Simulation summary

Task: estimate the r2SCAN result for the (10-2) surface of Ca3TeO6 (P21/c).
Answer: surface energy 1.2 J/m2

Task: estimate the r2SCAN result for the (10-10) Pb3La5 surface (P63/mcm).
Answer: surface energy 0.8 J/m2

Q: What does r²SCAN+rVV10 give for the (1 0 0) Zn3LaAs3 surface (Pnma)?
A: The surface energy is 0.6 J/m2.

Task: estimate the r²SCAN+rVV10 result for the (1 1 1) BiAlB2O6 surface (C2).
Answer: surface energy 1.0 J/m2

Q: What does r2SCAN give for the (1 0 1) ZnBaPF surface (P4/nmm)?
A: The surface energy is 0.6 J/m2.

Task: estimate the r2SCAN result for the (01-12) Zr5La3N8 surface (R-3m).
Answer: surface energy 1.1 J/m2

Q: What does r2SCAN give for the (1 0 0) Co8Fe surface (I4/mmm)?
A: The surface energy is 2.7 J/m2.

Q: What does r2SCAN give for the (105) surface of Hf2Zn (I4/mmm)?
A: The surface energy is 2.0 J/m2.

Q: What does r2SCAN give for the (1 1 0) CdRh15Y16 surface (Fm-3m)?
A: The surface energy is 1.3 J/m2.

Task: estimate the PBEsol result for the (1 1 1) Zn3Ta surface (Pm-3m).
Answer: surface energy 2.2 J/m2

Task: estimate the r2SCAN result for the (11-20) InMgSc surface (P-62m).
Answer: surface energy 1.1 J/m2

Q: What does r2SCAN give for the (1 1 0) pyrochlore Sn2La2O7 surface?
A: The surface energy is 1.9 J/m2.

Q: What does r2SCAN give for the (102) surface of BiZr2O2 (I4/mmm)?
A: The surface energy is 1.1 J/m2.

Task: estimate the r2SCAN result for the (11-20) CuKSe surface (P63/mmc).
Answer: surface energy 0.4 J/m2

Task: estimate the r2SCAN result for the (1 0 0) spinel Al5CuS8 surface (remark: may be polar).
Answer: surface energy 0.5 J/m2

Q: What does r²SCAN+rVV10 give for the (011) surface of LaCuTeSe (P21/c)?
A: The surface energy is 0.7 J/m2.